Computed values

| compound | symmetry | method | shear modulus [GPa] | E-modulus [GPa] | negative ratio of transverse to axial strain | calculated density [g/cm³] | bulk modulus (K) [GPa] | elastic anisotropy (universal index) | measured |
|---|---|---|---|---|---|---|---|---|---|
| MgCd2O3 | P-3m1 | r²SCAN | 66.5 | 174 | 0.31 | 6.97 | 151 | 0.04 | - |
| SrCu4Bi | F-43m | r²SCAN | 20.0 | 55.3 | 0.38 | 8.60 | 79.4 | 0.24 | - |
| indium(I) chloride (InCl) | Cmcm | r²SCAN+rVV10 | 8.8 | 23.2 | 0.31 | 4.44 | 20.2 | 2.1 | density = 4.18 g/cm³ (red form) |
| MnCuZn6 | P4/mmm | r²SCAN | 39.0 | 104 | 0.34 | 7.85 | 106 | 3.6 | - |